5-atom Mo cluster on α-cristobalite SiO₂(101) at 4.9 Cl nm⁻², lowest total energy among the structures sampled, no cluster-surface reaction; rev-vdW-DF2 (remark: the same calculation in r2SCAN+rVV10 missed its lab check; rests on an intact structure that is metastable against reacting with the surface); energy per atom to break the cluster up completely into isolated adatoms on the surface: 3.22 eV; energy required to detach a single atom from the cluster onto the bare surface as an isolated adatom: 3.65 eV; formation energy per atom with respect to bulk metal: 3.30 eV; mean adsorption energy per atom relative to free atoms (positive = exothermic): 3.46 eV; energy required to break up into separate 3- and 2-atom clusters on the surface: 4.79 eV
InGaZnO₄ (space group P2/m), nitrogen replacing oxygen, ordered cation arrangement, at the O site with 2 Ga and 2 Zn nearest neighbours, mean distance 2.03 Å, net magnetization 2 μB in charge state +1 and 1 μB in charge state 0, metastable structure in charge state +1; DD-r2SCAN (remark: one charge is never the lowest (negative U); such values missed their lab check); relaxation energy in charge state +1, from the equilibrium geometry of charge state 0: 0.79 eV; Huang-Rhys parameter for charge state +1, from the relaxed geometry of charge state 0: 24; effective phonon energy ħΩ in charge state +1, along the +1/0 configuration coordinate: 26 meV; relaxation energy in charge state 0, from the equilibrium geometry of charge state +1: 1.08 eV; Huang-Rhys parameter for charge state 0, from the relaxed geometry of charge state +1: 30; effective phonon energy ħΩ in charge state 0, along the +1/0 configuration coordinate: 32 meV
cyclo[C(C(C)(CH₃))CHCHC(CO)CHCH] adsorbate on the (101̄1) surface of ruthenium; rev-vdW-DF2; minimum adsorbate–surface C–Ru distance: 2.02 angstrom; minimum adsorbate–surface O–Ru distance: 2.10 angstrom; maximum C-C bond length within the adsorbate: 1.51 angstrom; C–O bond distance in the adsorbate: 1.37 angstrom
gaseous WCl5(NCO)⁺, doublet, cation of: pentachloro(isocyanato)tungsten; ωB97X-D3(BJ); highest Hirshfeld atomic spin density on any Cl atom: 0.50; Hirshfeld spin population on the isocyanato ligand: 0.00
amorphous HfO₂ with 6.7 OH/nm², reaction O-H* + Hf(MeCp)2Me2 → O-Hf(MeCp)Me2* + MeCpH (Hf(MeCp)2Me2 = dimethylbis(methylcyclopentadienyl)hafnium) at a full inhibitor layer of bis(dimethylamino)dimethylsilane (bound by SiMe2(NMe2)2 + H* → SiC4H12N* + C2H7N; 1.7 per nm²), less one molecule per cell,, in-plane cell area 1.19 nm², pressure of the gas 10 Pa; transition-state theory on r2SCAN+rVV10 (remark: not checked against measurements; an unconfirmed saddle; one patch of a glass that a learned potential made; with estimated vibrations); log10(ν / s⁻¹) of the reaction out of the adsorbed state at 250 °C: 11.9; log10 of the forward rate constant from the adsorbed state (s⁻¹) at 250 °C: -11.1
Al(N(CH3)2)F2 adsorbed on Al/Ni-terminated NiAl(110); rev-vdW-DF2 (remark: this method missed its lab check on binding energies); ΔG_ads (harmonic approximation, 200 °C, 10 Pa): -0.85 eV; ΔG_ads (harmonic approximation, 300 °C, 10 Pa): -0.56 eV; ΔG_ads (harmonic approximation, 400 °C, 10 Pa): -0.28 eV
clean Si(001) 2×1, reaction SiH2Cl2(g) → SiHCl2* + H* (dissociative adsorption) at facing atoms of two dimer rows (bare Si and bare Si), in-plane supercell area 2.36 nm²; r2SCAN+rVV10 (remark: not checked against measurements); reactant adsorption energy (negative if bound): -0.40 eV
breaking of the Ti-O bond in a cluster model of TiO₂, Ti(OH)₃-OTi(OH)₃, by aqueous H₂O₂ along a pathway that preserves the latter's O-O bond, microsolvated by 3 extra waters, 1 mol/L etchant, metal binds the entering ligand first; PBE0-D3(BJ)/SMD//B3LYP-D4 (remark: this method missed its lab check; includes the metal's uptake of water; the metal may hold too few waters; forms with a further bridge, which can be much lower, were left out); Gibbs free energy of the reactant complex relative to the separated reactants at 25 °C: 0.5 kJ/mol; ΔG of TS1 for Ti-O bond formation at 25 °C with respect to the separate reactants: 15.6 kJ/mol; Gibbs free energy of the first intermediate (bond intact, new non-water ligand on the metal) relative to the separated reactants at 25 °C: 9.6 kJ/mol; relative Gibbs energy of TS2 (2 H transfers, 25 °C, separated reactants = 0): 49.5 kJ/mol; Gibbs energy of the 2nd intermediate with respect to the infinitely separated reactants at 25 °C (bond retained, new group other than water coordinated to the metal): -14.9 kJ/mol; ΔG‡ of TS3 for Ti–O formation with H transfer at 25 °C, measured from the separated reactants: -8.5 kJ/mol
clean Si(001)-2×1, with one As atom in the nearest like top site that isn't bonded to the site, reaction SiH4(g) → SiH3* + H* (dissociative adsorption) at the two atoms of one dimer (bare Si and bare Si), 2.36 nm² cell; r2SCAN+rVV10; new Si-Si bond length in the product: 2.34 angstrom; H–Si distance for the bond formed in the reaction, in the product: 1.49 angstrom
clean Cu(111) surface, inhibitor layer of bis(dimethylamino)dimethylsilane (bound by SiMe2(NMe2)2 → SiC6H17N2* + ½ H2), in-plane cell area 1.48 nm²; r2SCAN+rVV10 (remark: this method missed its lab check on layers' densities and losses; the full layer is unfavourable at 200 °C and 100 Pa; this layer may not form); saturation uptake per unit area, until sites run out or further molecules gain over 0.5 eV less than the first: 2.0 molecules per nm²
the coincidence interface of Rh(111) with N-terminated wurtzite AlN(000-1), matched at 4:3 surface cells, rotated by 30°, AlN strained by -0.1% and -0.1%; DFT (PBEsol) (remark: not checked against measurements; an idealized interface); W_sep, cleavage plane in Rh behind its interfacial layer: 4.78 J m-2
an isolated pair of neutral Na and Ba atoms, lowest electronic state found, relative to the separate atoms; scalar-relativistic MP2 (remark: not checked against measurements); interaction potential at an internuclear distance of 0.2 Å: 10688.1 eV; interaction potential at an internuclear distance of 0.25 Å: 6591.1 eV; interaction potential at an internuclear distance of 0.3 Å: 4385.8 eV; interaction potential at an internuclear distance of 0.35 Å: 3044.5 eV; interaction potential at an internuclear distance of 0.4 Å: 2151.5 eV; interaction potential at an internuclear distance of 0.45 Å: 1557.6 eV
gas-phase dissociative electron attachment e⁻ + Se(OH)(OMe) → Se(OH) + OCH3⁻; PBE0-D3(BJ)//ωB97X-D3(BJ) (remark: not checked against measurements); 0 K thermochemical threshold energy: 0.91 eV
amorphous 2:2:1 indium-gallium-zinc oxide, In atom (bonded to 5 O; to 6 O without the defect; 3.17 Å from the defect) at interstitial H (charge -1; as a hydroxyl; nearest metals Ga at 2.6 Å, In at 2.6 Å, Ga at 2.6 Å, In at 2.7 Å and Ga at 3.1 Å); DFT (r2SCAN) (remark: such values missed their lab check, which had only other elements; a learned potential made the glass; it may ionize in a larger cell; metals trap two of the electrons, and in HSE06 such forms are almost never as stable as charge +1; the sign means little, as η is near 1); ¹¹⁵In nuclear quadrupole coupling constant (C_Q): -114 MHz; quadrupolar asymmetry parameter ηQ: 0.94
BaZn₂Sn₂ (space group P4/nmm), crystal structure from r2SCAN; hybrid DFT (HSE06); ballistic conductance per unit area across the (001) plane: 0.0935 ×10¹⁵ S/m²; ballistic conductance per unit area across the (100) plane: 0.395 ×10¹⁵ S/m²; ballistic conductance per unit area across the (110) plane: 0.357 ×10¹⁵ S/m²; ballistic conductance per unit area across the (101) plane: 0.368 ×10¹⁵ S/m²; ballistic conductance per unit area across the (111) plane: 0.344 ×10¹⁵ S/m²
Te-I, substitutional sulfur atom; hybrid DFT (HSE06); shortest S–Te separation, defect charge 0: 2.45 angstrom; displacement of S from the lattice site in charge state 0: 0.40 angstrom
180° domain wall on (010) in polar orthorhombic (Pca21) ZrO₂, biaxially strained by -1% across the polar direction, tetragonal pattern kept, polar layers in register; r2SCAN+rVV10 (remark: not checked against measurements); calculated electronic band gap (of a single domain, on the supercell's k-mesh): 4.40 eV; calculated electronic band gap (with the walls, on the supercell's k-mesh): 4.39 eV; valence band maximum relative to that of a single domain: 0.03 eV; conduction band offset relative to a single domain: 0.03 eV
4H-SiC, gadolinium replacing carbon, Wyckoff 2a site with 4 Si neighbours, mean distance 1.89 Å, under the most favourable growth conditions, Δμ_Gd = -1.19 eV and Δμ_C = 0 eV relative to the elemental phases; r2SCAN with HSE06 band edges (remark: an unsure finite-size correction; not converged with the cell's size; the guest's 4f shell is frozen; not checked against measurements); E_form at the VBM (q = +5): 5.54 eV
gas-phase reaction MoF4(OH) → MoF4 + OH; a collision-limit estimate on PBE0-D3(BJ) (remark: not checked against measurements); log10 of an upper bound on the high-pressure rate constant in s⁻¹ at 200 °C: -17.5; log10 of an upper bound on the high-pressure rate constant in s⁻¹ at 300 °C: -11.3; log10 of an upper bound on the high-pressure rate constant in s⁻¹ at 400 °C: -7.0
nickeline (NiAs) (space group P63/mmc), r2SCAN structure; hybrid DFT (HSE06) (remark: the lattice has imaginary phonons at 295 K in one or more functionals); ρλ along the a axis at constant λ: 9.39 ×10⁻¹⁶ Ω m²; product of bulk resistivity and electron mean free path for current along c, with constant mean free path: 8.60 ×10⁻¹⁶ Ω m²; product of bulk resistivity and electron mean free path ρ0λ (constant λ, conductivity averaged over directions): 9.11 ×10⁻¹⁶ Ω m²
bare (0001) surface of α-Al₂O₃, surface Al atom (bonded to 5 O; 0.7 Å below the adsorbate-free surface's top heavy atom) beside intact adsorbed MgCp2, θ = 0.73 nm⁻²; HSE06 ΔSCF on r2SCAN+rVV10 geometries (remark: its lab check passed, but had no case like this; partly dissociated, with a bond stretched by over 18%; its calibration, in a metal, may not carry over); Al 2p3/2 XPS peak position on a binding-energy scale zeroed at the adsorbate-free surface's vacuum level and calibrated with one measured line: 78.44 eV
bond scission in adsorbed CH₂NH yielding CHNH* + H* on the Si/Ti-terminated (131) plane of the C54 polymorph of TiSi₂ (Miller indices for a < b < c); RPBE//rev-vdW-DF2; activation energy (Ea) relative to the adsorbed reactant state: 0.73 eV; apparent activation energy relative to the gas-phase reactant: -0.75 eV
amorphous oxide of In and Zn in the atomic ratio 5:1, In atom (with a share of the trapped electrons; neighbours O at 2.10, 2.19, 2.32, 2.34 and 2.47 Å; nearest metal In at 2.84 Å; 2.22 Å from the defect) at an O vacancy (charge 0; the missing O was bonded to 4 In; nearest metals In at 2.1 Å, In at 2.2 Å, In at 2.6 Å, In at 2.7 Å and Zn at 3.3 Å); HSE06 ΔSCF on r2SCAN geometries (remark: not checked against measurements; a learned potential made the glass; the structure isn't a minimum in HSE06); In 3d BE shift vs. mean In BE of the defect-free film: -0.25 eV
*CH₃N(CH₂)NH₂ → *CH₂N(CH₂)NH₂ + *H over Ir(111); harmonic transition-state theory on r2SCAN+rVV10//rev-vdW-DF2 (remark: the same calculation in rev-vdW-DF2 missed its lab check on barriers); log10(kf/s⁻¹) at 200 °C: 6.5; log10(kf/s⁻¹) at 300 °C: 7.7; log10(kf/s⁻¹) at 400 °C: 8.5; log10(k_rev/s⁻¹) at 300 °C, per site at unit coverages: 4.4
polar orthorhombic (space group No. 29) HfO₂ co-substituted with Gd (6.25% of cation sites) and Ce (3.12% of cation sites) plus compensating O-site vacancies (1.56% of O sites), zero stress, single Hf₂₉Gd₂CeO₆₃ SQS, homogeneous polarization switching via the tetragonal phase; r2SCAN+rVV10 (remark: 4f levels left out); volume per cation site at the transition state: 33.73 Å³; calculated electronic band gap (at the transition state): 2.49 eV
wurtzite AlN, oxygen replacing nitrogen neighboring an aluminum vacancy, charge -2, atom: O with 3 Al at 1.81 to 1.82 Å, part of the defect; HSE06 ΔSCF on r2SCAN geometries (remark: such values missed their lab check); O 1s XPS chemical shift vs. O on the N site (q = +1): -2.52 eV
neutral Si atom interacting with a neutral Re atom in vacuum, lowest-energy state found, zero impact parameter, as a function of c.m. collision energy; scalar-relativistic ωB97M-V (remark: not checked against measurements; lacks spin-orbit coupling, which matters here); distance of closest approach r0 at E = 1 eV: 1.736 angstrom; distance of closest approach r0 at E = 3 eV: 1.663 angstrom; distance of closest approach r0 at E = 10 eV: 1.509 angstrom; distance of closest approach r0 at E = 30 eV: 1.301 angstrom; distance of closest approach r0 at E = 100 eV: 1.035 angstrom
aqueous [Cu(H2P2O7)(H2O)5], octahedral, doublet, ligand bound by 1 phosphoryl O, protonated at phosphoryl O ×2; ligand, in any protonation state: pyrophosphate; ωB97M-V/SMD//B3LYP-D4 with no outer waters; HOMO eigenvalue: -10.624 eV; LUMO energy level (E_LUMO, potentially a diffuse state): -0.758 eV; solvation energy from a continuum solvent model: -298.2 kJ/mol; molecular dipole moment: 27.74 D
gas-phase reaction Si(CH2SiMe3)(NMe2)3 → Si(NMe2)3 + CH2SiMe3; r2SCAN-D4//PBE0-D3(BJ); bond dissociation energy at 298 K (as an enthalpy): 352.2 kJ/mol
gaseous In(EtCp)Me⁺, cation of: (ethylcyclopentadienyl)(methyl)indium; ωB97M-V//ωB97X-D3(BJ); spin multiplicity of the lowest electronic state: 1
β-Si₃N₄, aluminum replacing silicon neighboring oxygen in an interstitial position, charge +1, spin 1, about C1 symmetry, nucleus: Si with 4 N at 1.71 to 1.77 Å, 1.77 Å from the atom with the most spin; DD-PBE0 on HSE06 geometries; site spin magnetisation (Voronoi-cell integration): 0.001 electrons